Formula; Symmetry; Case; Method; Result; experiment
GaNiPdPt; Pmmm, no. 47; -; r2SCAN; magnetic moment 0.2 μB per atom; -
Sc2Ti2BiSb; I4mm; -; PBEsol; bulk modulus 93 GPa; -
PbBrCl; Cmmm; -; PET-MAD-S 1.6 (machine-learned potential); volume 36 Å³ per atom; -
Ca₃GeO₅; P4̄3m, no. 215; -1.5% biaxial strain in the (001) plane, other dimensions held; PBEsol; electron effective mass 0.42 electron masses; -
SnReS2Se2; C2/m; -; r2SCAN+rVV10; "density 6.273 g/cm³; mean distance to the nearest neighbour 2.502 Å; lattice constant a 13.28 Å; lattice constant b 3.633 Å; lattice constant c 6.482 Å; β of the conventional cell 116.9 °"; -
CoFe₂Pd₈; C2/m, no. 12; on the lattice of Fe2CoNi8; PBEsol; "mean distance to the nearest neighbour 2.401 Å; mean distance from the Pd site to its 12 nearest neighbours 2.470 Å"; -
NdCuAl; P-62m; -; PBEsol; "lattice constant a 7.002 Å; lattice constant c 4.099 Å; density 6.720 g/cm³; mean distance to the nearest neighbour 2.749 Å"; a = 7.169, c = 4.122 Å (Fe2P type)
BaHfN2O8; P-3; -; MACE-MPA-0 (machine-learned potential); volume 13 Å³ per atom; -
AlBaCa₂FO₄; I4/mcm, no. 140; -; HSE06; calculated smallest direct gap 6.504 eV; -
AgGe₂Ti; P4/nmm, no. 129; -; PBEsol; bulk modulus 121 GPa; -
BiIn₄Se₃; I4/mmm, no. 139; -; r2SCAN; "density 7.073 g/cm³; mean distance to the nearest neighbour 2.922 Å; lattice constant a 5.997 Å; lattice constant c 11.82 Å; mean distance from the Se site to its 6 nearest neighbours 2.973 Å"; -
Ag₂CoCu; P4/mmm, no. 123; -; EAM (force field); bulk modulus 135 GPa; -